formula  system  method  remark  energy of the heaped or upright form less the flat-lying form [eV]
a 4-atom In cluster on monolayer WSe2  unreacted with the surface  r2SCAN+rVV10  this method missed its lab check  0.72
Pd_3/GaN(101̄0) (clean surface)  unreacted with the surface  r2SCAN+rVV10  this method missed its lab check  1.26
a 3-atom Pt cluster on TiN(111), with a full layer of O in the places of the next N  unreacted with the surface  PBEsol  the same calculation in r2SCAN+rVV10 missed its lab check; a much lower form may have been missed; rests on an intact structure that is metastable against reacting with the surface; an idealized termination  -1.82
Cu_2 adsorbed on F-covered α-cristobalite SiO₂(101) (4.9 F/nm²)  unreacted with the surface  r2SCAN+rVV10  this method missed its lab check  -0.11